First-principles data

the aqueous cleavage of the Si-O bond of Si(OH)F2-OSi(OH)3 (a cluster model of SiO2) by HO2⁻ (keeping its O-O bond), 3 further explicit waters, etchant at 1 mol/L, associative path by B3LYP-D4/C-PCM (remark: this method missed its lab check) → Gibbs free energy rise ΔG (25 °C, between the two barrier-defining points of ωB97M-V) 80.4 kJ/mol
aluminium nitride (AlN), magnesium-hafnium pair (Mg(Al)–Hf(Al)), charge -1, spin 1/2, about Cs symmetry, nucleus: Al with 4 N at 1.89 to 1.93 Å, 2.98 Å from the atom with the most spin, mean of 2 alike by DD-PBE0 on HSE06 geometries → ²⁷Al nuclear quadrupole coupling constant (NQCC) -1.50 MHz, spin-up minus spin-down electron count in the atom's Voronoi cell 0.123 electrons
silicon (110), monolayer hydrogen-terminated (one H per top Si atom), after 4.8 H per nm² are replaced by iodine, 1.25 nm² slab cell by rev-vdW-DF2//r²SCAN+rVV10 (remark: r2SCAN+rVV10 missed its lab check on level shifts) → vacuum-level shift ΔE_vac from the unmodified surface, with the slab-interior potential as reference 0.48 eV
the reaction RhCp(CO)2* → RhCp(CO)* + CO* on Rh(211) precovered with 7.9 NH per nm², 1.78 nm² cell by harmonic transition-state theory on optB88-vdW//rev-vdW-DF2 (remark: the same calculation in rev-vdW-DF2 missed its lab check on clean surfaces' barriers; the barrier may be too high, as the path starts above the reactants' lowest state; may be too fast, as any rise to the separated fragments isn't counted) → log10 of the unblocked reaction probability per gas-surface encounter at 300 °C (no blocking by the layer) 0.0
rutile tin(IV) oxide (P42/mnm, #136), zinc-antimony pair (Zn(Sn)–Sb(Sn)), charge 0, spin 1/2, about Cs symmetry, nucleus: Sn with 6 O at 2.01 to 2.08 Å, 4.69 Å from the atom with the most spin by DD-PBE0 on HSE06 geometries (remark: the isotropic part lacks core polarization) → Fermi contact term of the ¹¹⁹Sn hyperfine interaction 15.7 MHz, axial component b of the tin-119 hyperfine tensor (A∥ = A_iso + 2b) 0.35 MHz
cubic boron monoarsenide (F-43m, #216), nickel atom occupying a boron lattice site, μ_tot(q = -1) = 2 μB, μ_tot(q = -2) = 1 μB by HSE06 → (1−/2−) defect level above the top of the valence band 1.63 eV, (1−/2−) defect level below the bottom of the conduction band 0.20 eV
first transition state in the aqueous cleavage of the Si-O bond of Si(NH2)(OH)2-OSiH3 (a cluster model of silicon oxynitride) by water (helped by NH3), 3 further explicit waters, etchant at 1 mol/L, associative path; at this point: Si-O forms and H transfer by B3LYP-D4/C-PCM → silicon–oxygen separation along the bond to the leaving group 1.640 Å, magnitude of the imaginary vibrational frequency 149 cm^-1, length of the partially formed Si-O bond 2.261 Å, entering group–reaction centre–leaving group angle 87 deg
WN (Pm-3m), V on W's site by PBEsol on r²SCAN geometries (remark: not checked against measurements) → V impurity formation energy, referenced to bulk V and bulk W -0.61 eV
amorphous In-Ga-Zn oxide (In:Ga:Zn = 3:2:1), O atom (bonded to 1 In, 1 Ga and 1 Zn; 2.65 Å from the defect) at interstitial H (charge -1; as a hydroxyl; nearest metals Ga at 2.3 Å, In at 2.5 Å, Ga at 2.5 Å, In at 2.6 Å and In at 2.9 Å) by HSE06 on r²SCAN geometries (remark: such values missed their lab check; a learned potential made the glass; metals trap two of the electrons, and in HSE06 such forms are almost never as stable as charge +1; includes a lasting rearrangement of the glass) → ¹⁷O C_Q 4.30 MHz
Ta2N (P-31m), dissolved V, rich limits set by the pure elements or spontaneous vacancies, ignoring other compounds by PBEsol on r²SCAN geometries (remark: not checked against measurements) → Ta-rich equilibrium activation enthalpy of interstitial diffusion, with its most stable site as the zero of energy 6.99 eV, N-rich equilibrium activation enthalpy of interstitial diffusion, with its most stable site as the zero of energy 8.57 eV
Al solute atom in the [001]-tilt Σ5 (210) symmetric grain boundary of bcc W, area per solute atom of 0.90 nm² by r²SCAN (remark: only its sign was checked against measurements) → Rice-Wang embrittlement energy per solute atom, signed negative for embrittlers and positive for cohesion enhancers, solute at its lowest-energy site on either fracture surface -1.12 eV, segregation-induced change in ideal work of fracture per unit area, solute at its most stable site on either fracture surface -0.20 J/m^2
surface-fluorinated β-Ga2O3(010), 11.6 F nm⁻², top Ga atom (originally bonded to 3 F and 2 O) carrying 3 tfac (the surface has 3 F fewer; tfac = trifluoroacetylacetonate), 1.37 nm² slab cell by r²SCAN+rVV10 (remark: a state may be metastable; crowded by its periodic images; the surface is metastable, as it has a lower form) → Bader charge of the Ga atom 2.11 e, overall QTAIM (Bader) charge of the ligands -1.73 e, outward displacement of the Ga atom 3.07 Å, length of the shortest bond between Ga and a surface atom 1.93 Å, no. of Ga-surface bonds left 1